| compound | case | theory | remark | result |
|---|---|---|---|---|
| amorphous HfO2 with 6.7 OH/nm² | methoxo(methyl)bis(methylcyclopentadienyl)hafnium adsorbed on a full inhibitor layer of aniline (bound by aniline + OH* → C6H6N* + H2O; 4.2 per nm²), 1.19 nm² cell | transition-state theory on rev-vdW-DF2//r²SCAN+rVV10 | not checked against measurements; one patch of a glass that a learned potential made; with estimated vibrations | log10 of the rate constant of molecular desorption in s⁻¹ (150 °C) 11.8 |
| amorphous Ta2O5 with 4.7 OH/nm² | tricarbonyl(trimethylenemethane)ruthenium adsorbed on a full inhibitor layer of aniline (bound by aniline + OH* → C6H6N* + H2O; 3.9 per nm²), less one molecule per cell,, 1.27 nm² cell | transition-state theory on rev-vdW-DF2//r²SCAN+rVV10 | not checked against measurements; one patch of a glass that a learned potential made; the slab has a lower form; with estimated vibrations | log10 of the rate constant of molecular desorption in s⁻¹ (150 °C) 12.9 |
| amorphous SiO2 with 4.1 OH/nm² | tetrakis(dimethylamido)zirconium adsorbed on a full inhibitor layer of acetic acid (bound by AcOH + OH* → C2H3O2* + H2O; 3.4 per nm²), less one molecule per cell,, 1.45 nm² cell | transition-state theory on HSE06-D3(BJ)//r²SCAN+rVV10 | not checked against measurements; one patch of a glass that a learned potential made; the slab has a lower form; with estimated vibrations | log10 of the rate constant of molecular desorption in s⁻¹ (150 °C) 12.7 |
| bare (0001) face of ruthenium | H2 adsorbed on a full inhibitor layer of 3-hexyne (bound by hexyne → C6H9* + ½ H2; 3.2 per nm²), 1.57 nm² cell | transition-state theory on rev-vdW-DF2//r²SCAN+rVV10 | r2SCAN+rVV10 missed its lab check on layers' densities and losses | log10 of the rate constant of molecular desorption in s⁻¹ (150 °C) 12.0; log10 of the rate constant of molecular desorption in s⁻¹ (250 °C) 12.0; log10 of the rate constant of molecular desorption in s⁻¹ (350 °C) 11.9; log10 of the rate constant of molecular desorption in s⁻¹ (450 °C) 11.9 |
| bare (110) face of tungsten | tetrakis(dimethylamido)hafnium adsorbed on a full inhibitor layer of butylamine (bound by BuNH2 → C4H10N* + ½ H2; 6.1 per nm²), less one molecule per cell,, 1.48 nm² cell | transition-state theory on optB88-vdW//r²SCAN+rVV10 | not checked against measurements; with estimated vibrations | log10 of the rate constant of molecular desorption in s⁻¹ (150 °C) 10.6; log10 of the rate constant of molecular desorption in s⁻¹ (250 °C) 12.2 |
| bare (110) face of molybdenum | tetrakis(dimethylamido)hafnium adsorbed on a full inhibitor layer of bis(dimethylamino)dimethylsilane (bound by SiMe2(NMe2)2 → SiC6H17N2* + ½ H2; 2.0 per nm²), 1.54 nm² cell | transition-state theory on optB88-vdW//r²SCAN+rVV10 | not checked against measurements; with estimated vibrations | log10 of the rate constant of molecular desorption in s⁻¹ (150 °C) 10.2; log10 of the rate constant of molecular desorption in s⁻¹ (250 °C) 11.9; log10 of the rate constant of molecular desorption in s⁻¹ (350 °C) 13.1 |
| clean TiN(100) | tetrakis(dimethylamido)hafnium adsorbed on a full inhibitor layer of pyridine (bound by pyridine → C5H4N* + ½ H2; 4.5 per nm²), less one molecule per cell,, 1.78 nm² cell | transition-state theory on r²SCAN+rVV10 | not checked against measurements; its electronic state is in doubt; with estimated vibrations | log10 of the rate constant of molecular desorption in s⁻¹ (150 °C) 12.0 |
| NH2/H-terminated Si(100)-(2×1) (one of each per dimer, all NH2 on the same side of the dimer row) | (dimethylamino)trimethylsilane adsorbed, 1.18 nm² cell | transition-state theory on HSE06-D3(BJ)//r²SCAN+rVV10 | not checked against measurements | log10 of the rate constant of molecular desorption in s⁻¹ (150 °C) 11.3; log10 of the rate constant of molecular desorption in s⁻¹ (250 °C) 12.4 |
| amorphous Al2O3 with 7.2 OH/nm² | tricarbonyl(trimethylenemethane)ruthenium adsorbed on a full inhibitor layer of ethanol (bound by EtOH + OH* → C2H5O* + H2O; 5.4 per nm²), 1.11 nm² cell | transition-state theory on HSE06-D3(BJ)//r²SCAN+rVV10 | not checked against measurements; one patch of a glass that a learned potential made; the slab has a lower form; with estimated vibrations | log10 of the rate constant of molecular desorption in s⁻¹ (150 °C) 12.4 |
| bare TiSi2(001) in the C54 phase | tricarbonyl(trimethylenemethane)ruthenium adsorbed on a full inhibitor layer of acetic acid (bound by AcOH → C2H3O2* + H*; 3.2 per nm²), 1.57 nm² cell | transition-state theory on r²SCAN+rVV10 | not checked against measurements; the slab has a lower form; with estimated vibrations | log10 of the rate constant of molecular desorption in s⁻¹ (150 °C) 11.8 |
| amorphous Si3N4 with 4.3 NH2 and 4.3 NH per nm² | H2 adsorbed on a full inhibitor layer of methanesulfonic acid (bound by MeSO3H + NH2* → CH3SO3* + NH3; 3.4 per nm²), 1.16 nm² cell | transition-state theory on ωB97M-V//r²SCAN+rVV10 | r2SCAN+rVV10 missed its lab check on layers' densities and losses; one patch of a glass that a learned potential made; the slab has a lower form | log10 of the rate constant of molecular desorption in s⁻¹ (150 °C) 12.8; log10 of the rate constant of molecular desorption in s⁻¹ (250 °C) 12.8; log10 of the rate constant of molecular desorption in s⁻¹ (350 °C) 12.8; log10 of the rate constant of molecular desorption in s⁻¹ (450 °C) 12.7 |
| bare (111) face of copper | tetrakis(dimethylamido)hafnium adsorbed on a full inhibitor layer of diethyl sulfide (bound by Et2S → C4H9S* + ½ H2; 2.7 per nm²), 1.48 nm² cell | transition-state theory on rev-vdW-DF2//r²SCAN+rVV10 | not checked against measurements; with estimated vibrations | log10 of the rate constant of molecular desorption in s⁻¹ (150 °C) 12.8 |
| amorphous Si2N2O with 1.7 NH2, 3.4 OH and 3.4 NH per nm² | tricarbonyl(trimethylenemethane)ruthenium adsorbed on a full inhibitor layer of (dimethylamino)trimethylsilane (bound by SiMe3(NMe2) + H* → SiC3H9* + C2H7N; 2.5 per nm²), 1.18 nm² cell | transition-state theory on ωB97M-V//r²SCAN+rVV10 | not checked against measurements; one patch of a glass that a learned potential made; the slab has a lower form; with estimated vibrations | log10 of the rate constant of molecular desorption in s⁻¹ (150 °C) 12.3 |